PtNi3Si4 (Pm) was studied in revPBE, where its D(E) averaged from about 0.2 eV below to about 0.2 eV above E_F equals 0.294 states/eV per atom. Within LAK, TiTa2W3 (P2/m) ((100)-plane biaxial strain: +2.4%) is found to have a D(E) averaged from about 0.2 eV below to about 0.2 eV above E_F of 0.895 states/eV per atom. Within DFT-LDA, PdNi (C2/m) is found to have a D(E) averaged from about 0.2 eV below to about 0.2 eV above E_F of 1.635 states/eV per atom, a near-E_F spin polarization of -72.23 % and a maximum local spin moment of 0.769 μB. Within PW91, NiAgAl2 (R3m) ((0001)-plane biaxial strain: +3%) is found to have a D(E) averaged from about 0.2 eV below to about 0.2 eV above E_F of 0.535 states/eV per atom, a mean magnitude of the group velocity on the Fermi surface of 5.320 10⁵ m/s and an average of the two in-plane principal stresses (tension taken as positive) of 4.594 GPa. Within r2SCAN meta-GGA, HfVMo2 (P2/m) is found to have a D(E) averaged from about 0.2 eV below to about 0.2 eV above E_F of 1.050 states/eV per atom, a mean magnitude of the group velocity on the Fermi surface of 4.045 10⁵ m/s, a Hill-averaged shear modulus G_H of 56.94 GPa, a VRH Young's modulus of 155.5 GPa, a Poisson's ratio from the Hill-averaged bulk and shear moduli of 0.365 and a polycrystalline longitudinal sound velocity of 4.994 km s⁻¹. FeMn3 (Pmmm) was studied in DFT-LDA (remark: doubtful), where its D(E) averaged from about 0.2 eV below to about 0.2 eV above E_F equals 1.536 states/eV per atom and its mean magnitude of the group velocity on the Fermi surface equals 2.742 10⁵ m/s. Within LDA (VWN), a two-dimensional structure of FeBr2 is found to have a D(E) averaged from about 0.2 eV below to about 0.2 eV above E_F of 0.925 states/eV per atom, a near-E_F spin polarization of -99.99 % and a maximum local spin moment of 3.431 μB. Pd2BC2 (I4/mmm) was studied in DFT (PBEsol), where its D(E) averaged from about 0.2 eV below to about 0.2 eV above E_F equals 0.368 states/eV per atom.